Ca2Rh12Sb7 in P-6, (10-10) surface | RPBE | adsorption energy of intact H2 (RPBE) -0.42 eV